Simulation summary

When the cesium zirconium selenide CsZr28Se30 [Pmm2, orthorhombic] is calculated with r2SCAN, the V/N is 21.3 Å3/atom.

We ran r2SCAN on the scandium gallium oxide ScGa3O6 [P21/m, monoclinic] and found that its V/N is 11.1 Å3/atom.

When La3Al5SiO14 [P3, trigonal] is calculated with r2SCAN, the calculated electronic band gap is 4.80 eV.

We ran PBEsol on the copper beryllium aluminum oxide CuBe3AlO5 [P63mc, hexagonal] and found that its V/N is 8.0 Å3/atom.

We ran r2SCAN+U on PuGeO4 [I41/a] and found that its incompressibility is 193 GPa.

We ran r2SCAN+rVV10 on Tl(IO3)(SeO4) [P-1, triclinic] and found that its E_form is -0.59 eV per atom.

We ran r2SCAN on KNa2CuAgAuAs2 [P-1, triclinic] and found that its magnetic moment per atom is 0.00 Bohr magnetons per atom.

When Ti14V8SiCH3Se42 [R3, rhombohedral] is calculated with r2SCAN+rVV10, the V/N is 22.1 Å3/atom.

We ran HSE06 on CuGe12Si16P3 [P1] and found that its calculated direct band gap is 0.82 eV and its calculated band-gap energy (incl. SOC) is 0.58 eV.

When the (21-1) surface of Ti5Re3OsPd [Pm] is calculated with r2SCAN, the surface energy per unit area is 2.88 J m⁻².

We ran r2SCAN+rVV10, against HSE06's band edges on interstitial H in Zn4TeSe3 [P3m1] and found that its donor depth below E_c is 0.85 eV, its acceptor transition level relative to the valence band maximum is 0.69 eV, its deepest defect transition level, from the nearer of the VBM and CBM is 0.69 eV and its formation energy of interstitial H⁺ with the Fermi level at the valence band maximum is 1.61 eV.

We ran r2SCAN on KBa3Sr4Ir4Ta4O24 [P-43m, cubic] (species: Ir, start: crystal) and found that its mass of extractable iridium relative to the initial mass of the compound is 28.7 %.